DFT results

compound  case  theory  remark  result
amorphous In-Ga-Zn oxide (In:Ga:Zn = 1:1:2)  In atom (neighbours O at 2.07, 2.13, 2.14, 2.18 and 2.21 Å; nearest metal In at 3.05 Å; 4.52 Å from the defect) at an O vacancy (charge +1; the missing O was bonded to 2 In and 2 Zn; nearest metals Zn at 2.0 Å, In at 2.1 Å, In at 2.3 Å, Zn at 2.4 Å and In at 3.2 Å)  LAK on r2SCAN geometries  not checked against measurements; a learned potential made the glass; the isotropic part lacks core polarization; this form is never the stable one in HSE06  isotropic part of the ¹¹⁵In hyperfine tensor 88.0 MHz; ¹¹⁵In hyperfine coupling tensor principal component (smallest in magnitude) 86.0 MHz; ¹¹⁵In HFCC (intermediate-magnitude principal component) 86.0 MHz; strongest principal hyperfine coupling to the indium-115 nucleus 92.0 MHz
Si(CH3)2(OC(CH3)(CHC(CH3)(O))) adsorbed on the Co(0001) surface  -  r2SCAN+rVV10//rev-vdW-DF2  the same calculation in rev-vdW-DF2 missed its lab check; its magnetic state may differ from rev-vdW-DF2's  E_form using CH4, H2O, SiH4 and H2 gases as references 3.77 eV
α-cristobalite SiO2(101) with 4.9 single silanols per nm²  reaction Hf-O-H* + Zr(NMe2)4 → Hf-O-Zr(NMe2)3* + HNMe2 (next cycle's ligand exchange; following O-H* + HfCl4 → O-HfCl3* + HCl and then O-HfCl3* + H2O → O-HfCl2(OH)* + HCl and then O-HfCl2(OH)* + H2O → O-HfCl(OH)2* + HCl and then O-HfCl(OH)2* + H2O → O-Hf(OH)3* + HCl; the grafted Hf is bonded to one O and one OH of the surface), 1.63 nm² cell  HSE06-D3(BJ)//r2SCAN+rVV10  r2SCAN+rVV10 missed its lab check on barriers  activation energy from the adsorbed state 0.20 eV; saddle-point energy relative to the separated reactants -1.83 eV; reverse activation energy from the adsorbed products 0.98 eV; energetic span of the reaction path, desorption included (largest rise from any state to a later one) 1.32 eV
diamond cubic elemental silicon  H_i–V_Si complex, charge +1, C3v symmetry, local vibrational mode: the highest of 2, mainly a stretch of Si-H  r2SCAN meta-GGA  -  single-mode anharmonic fundamental ν01 2111 cm-1; ν_anh(0→2) 4133 cm-1; anharmonic fundamental ν01 after H → D isotopic substitution 1535 cm-1; hydrogen-to-deuterium ratio of anharmonic vibrational wavenumbers 1.376; relative anharmonic correction to the harmonic frequency -3.9 %